At the DFT (r2SCAN) level, the copper–vacancy pair in Mo (in the lowest form on its migration path) (remark: the same calculation in PBEsol missed its lab check) shows a lowest principal elastic dipole moment (positive sign: defect expands the lattice) of -15.3 eV, a middle principal value of the elastic dipole tensor P$_{ij}$ (positive = expands the crystal) of -14.4 eV and a highest principal component of the elastic dipole tensor, P$_{max}$ (positive for expansion of the host) of -14.4 eV.

According to DD-r2SCAN, sodium replacing indium in bixbyite In$_2$O$_3$ (Ia$\bar{3}$, #206) (in its lowest form at each charge) (remark: not checked against measurements) has a minimum principal component of the elastic dipole tensor for q = 0 (positive = expansive) of -4.3 eV, a middle principal value of the elastic dipole tensor P$_{ij}$ at q = 0 (positive = expands the crystal) of 3.1 eV and a largest eigenvalue of the defect force-dipole tensor at charge 0 (positive when the defect expands the lattice) of 8.9 eV.

At the hybrid DFT (HSE06) level, a complex of fluorine replacing oxygen and silicon replacing lanthanum in hexagonal La$_2$O$_3$ (in its lowest form at each charge) (remark: not checked against measurements) shows an algebraically smallest eigenvalue of P$_{ij}$, the elastic dipole tensor, in the +2 charge state with E$_F$ at the valence-band edge (positive if the crystal expands) of -10.1 eV, an intermediate principal value of the elastic dipole tensor (positive = expansive) for charge state +2, Fermi level at the VBM of -7.0 eV and a maximum principal elastic dipole, charge +2, E$_F$ − E$_{VBM}$ = 0 (positive for expansion) of 6.1 eV.

According to DD-r2SCAN, C on Si's site next to F on O's site in α-quartz SiO2 (P3221) (in its lowest form at each charge) (remark: the supercell may bias an open shell's anisotropy; not checked against measurements) has a minimum principal component of the elastic dipole tensor for q = 0 (positive = expansive) of -5.3 eV, a middle principal value of the elastic dipole tensor P$_{ij}$ at q = 0 (positive = expands the crystal) of -4.2 eV and a largest eigenvalue of the defect force-dipole tensor at charge 0 (positive when the defect expands the lattice) of 7.1 eV.

According to DFT (r2SCAN), a complex of carbon replacing nitrogen and the hydrogen interstitial in β-Si$_3$N$_4$ (in its lowest form at each charge) (remark: not checked against measurements) has a minimum principal component of the elastic dipole tensor for q = 0 (positive = expansive) of 2.5 eV, a middle principal value of the elastic dipole tensor P$_{ij}$ at q = 0 (positive = expands the crystal) of 7.6 eV and a largest eigenvalue of the defect force-dipole tensor at charge 0 (positive when the defect expands the lattice) of 10.2 eV.

At the hybrid DFT (HSE06) level, a complex of fluorine replacing oxygen and the hydrogen interstitial in monoclinic ordered Hf$_{0.5}$Zr$_{0.5}$O$_2$ (Pc, #7) (an ordered alloy, in its lowest form at each charge) (remark: the pair may not be bound; not checked against measurements) shows an algebraically smallest eigenvalue of P$_{ij}$, the elastic dipole tensor, in the +2 charge state with E$_F$ at the valence-band edge (positive if the crystal expands) of -1.6 eV, an intermediate principal value of the elastic dipole tensor (positive = expansive) for charge state +2, Fermi level at the VBM of 5.4 eV and a maximum principal elastic dipole, charge +2, E$_F$ − E$_{VBM}$ = 0 (positive for expansion) of 8.1 eV.

At the DD-r2SCAN level, interstitial O in 4H-SiC (P63mc) (in the lowest form on its migration path) (remark: unreliable, as a carrier is only weakly bound; not checked against measurements) shows an algebraically smallest eigenvalue of P$_{ij}$, the elastic dipole tensor, in the -2 charge state with E$_F$ at the valence-band edge (positive if the crystal expands) of 11.2 eV, an intermediate principal value of the elastic dipole tensor (positive = expansive) for charge state -2, Fermi level at the VBM of 11.2 eV and a maximum principal elastic dipole, charge -2, E$_F$ − E$_{VBM}$ = 0 (positive for expansion) of 22.2 eV.

According to DFT (PBEsol), the aluminum interstitial in tetragonal GeO$_2$ (in the lowest form on its migration path) (remark: not checked against measurements) has an algebraically smallest eigenvalue of P$_{ij}$, the elastic dipole tensor, in the +3 charge state with E$_F$ at the valence-band edge (positive if the crystal expands) of 9.0 eV, an intermediate principal value of the elastic dipole tensor (positive = expansive) for charge state +3, Fermi level at the VBM of 18.1 eV and a maximum principal elastic dipole, charge +3, E$_F$ − E$_{VBM}$ = 0 (positive for expansion) of 32.6 eV.

According to DD-r2SCAN, gallium replacing aluminum in AlN (in its lowest form at each charge) (remark: not checked against measurements) has a minimum principal component of the elastic dipole tensor for q = 0 (positive = expansive) of 2.3 eV, a middle principal value of the elastic dipole tensor P$_{ij}$ at q = 0 (positive = expands the crystal) of 2.3 eV and a largest eigenvalue of the defect force-dipole tensor at charge 0 (positive when the defect expands the lattice) of 3.1 eV.

At the DFT (r2SCAN) level, C on O's site next to a vacancy of O in anatase TiO2 (I41/amd) (in the lowest form on its migration path) (remark: a rival form or path lies close; not checked against measurements) shows a minimum principal component of the elastic dipole tensor for q = 0 (positive = expansive) of 5.7 eV, a middle principal value of the elastic dipole tensor P$_{ij}$ at q = 0 (positive = expands the crystal) of 9.5 eV and a largest eigenvalue of the defect force-dipole tensor at charge 0 (positive when the defect expands the lattice) of 11.5 eV.

At the DFT (PBEsol) level, the molybdenum interstitial in ferroelectric orthorhombic HfO$_2$ (in the lowest form on its migration path) (remark: a rival form or path lies close; not checked against measurements) shows an algebraically smallest eigenvalue of P$_{ij}$, the elastic dipole tensor, in the +2 charge state with E$_F$ at the valence-band edge (positive if the crystal expands) of 13.9 eV, an intermediate principal value of the elastic dipole tensor (positive = expansive) for charge state +2, Fermi level at the VBM of 21.3 eV and a maximum principal elastic dipole, charge +2, E$_F$ − E$_{VBM}$ = 0 (positive for expansion) of 26.3 eV.

According to DD-r2SCAN, a complex of tin replacing indium and an indium vacancy in monoclinic InGaZnO$_4$ (P2/m, #10) (with its cations ordered, in its lowest form at each charge) (remark: the supercell may bias an open shell's anisotropy; not checked against measurements) has an algebraically smallest eigenvalue of P$_{ij}$, the elastic dipole tensor, in the -1 charge state with E$_F$ at the valence-band edge (positive if the crystal expands) of -4.6 eV, an intermediate principal value of the elastic dipole tensor (positive = expansive) for charge state -1, Fermi level at the VBM of -1.8 eV and a maximum principal elastic dipole, charge -1, E$_F$ − E$_{VBM}$ = 0 (positive for expansion) of 2.5 eV.

At the HSEsol level, a lanthanum–oxygen divacancy in rhombohedral perovskite LaAlO$_3$ (in its lowest form at each charge) (remark: rough, as the host's stress is far from linear; not checked against measurements) shows an algebraically smallest eigenvalue of P$_{ij}$, the elastic dipole tensor, in the -1 charge state with E$_F$ at the valence-band edge (positive if the crystal expands) of -7.6 eV, an intermediate principal value of the elastic dipole tensor (positive = expansive) for charge state -1, Fermi level at the VBM of 0.7 eV and a maximum principal elastic dipole, charge -1, E$_F$ − E$_{VBM}$ = 0 (positive for expansion) of 4.3 eV.

According to hybrid DFT (HSE06), phosphorus replacing gallium in beta-Ga$_2$O$_3$ (in its lowest form at each charge) (remark: not checked against measurements) has an algebraically smallest eigenvalue of P$_{ij}$, the elastic dipole tensor, in the +2 charge state with E$_F$ at the valence-band edge (positive if the crystal expands) of -4.7 eV, an intermediate principal value of the elastic dipole tensor (positive = expansive) for charge state +2, Fermi level at the VBM of -3.8 eV and a maximum principal elastic dipole, charge +2, E$_F$ − E$_{VBM}$ = 0 (positive for expansion) of 0.7 eV.

According to hybrid DFT (HSE06), O on F's site next to interstitial H in CaF2 (Fm-3m) (in its lowest form at each charge) (remark: the pair may not be bound; not checked against measurements) has an algebraically smallest eigenvalue of P$_{ij}$, the elastic dipole tensor, in the +2 charge state with E$_F$ at the valence-band edge (positive if the crystal expands) of 7.7 eV, an intermediate principal value of the elastic dipole tensor (positive = expansive) for charge state +2, Fermi level at the VBM of 8.6 eV and a maximum principal elastic dipole, charge +2, E$_F$ − E$_{VBM}$ = 0 (positive for expansion) of 11.3 eV.

At the DD-r2SCAN level, B on Si's site next to interstitial H in HfSiO4 (I41/amd) (in its lowest form at each charge) (remark: the supercell may bias an open shell's anisotropy; not checked against measurements) shows an algebraically smallest eigenvalue of P$_{ij}$, the elastic dipole tensor, in the +1 charge state with E$_F$ at the valence-band edge (positive if the crystal expands) of -10.6 eV, an intermediate principal value of the elastic dipole tensor (positive = expansive) for charge state +1, Fermi level at the VBM of -10.0 eV and a maximum principal elastic dipole, charge +1, E$_F$ − E$_{VBM}$ = 0 (positive for expansion) of 3.3 eV.